Calculated properties

Off-center Cl on Si's site in CaSi2 (space group R-3m) (the 6c Si site whose nearest neighbor is Si at 2.43 Å) was studied in r²SCAN (remark: not checked against measurements; it's magnetic in only some functionals; its electronic state is unsure), where its formation energy relative to that of Cl's most stable site (extreme Ca-rich limit, where a native defect costs no energy) equals 0.41 eV, its formation energy relative to that of Cl's most stable site (extreme Si-rich limit, where a native defect costs no energy) equals 1.84 eV and its formation energy relative to that of Cl's most stable site (chemical potentials midway between their two extremes) equals 0.41 eV.
A substitutional Rh impurity at the Ga site in GaN (total spin moment of 2 μB in the 0 charge state and 3 μB in the -1 charge state) was studied in DD-r²SCAN + one-dimensional multiphonon theory with HSE06 coupling (remark: from an extrapolated curve; other routes probably dominate; depends on where the coupling is taken; such values missed their lab check badly, and real capture can be far faster), where its direct multiphonon capture cross-section at 300 K (hole capture at charge -1) equals 4.1e-22 cm².